Q: What does OFR2 give for ordered Ta₀.₅Nb₀.₅Cl₃Br (#5) (remark: doubtful: it includes the strain energy of another functional's geometry)?
A: The ΔE_mix vs. C2/m NbCl₃Br and C2/m TaCl₃Br is -2.477 meV per atom.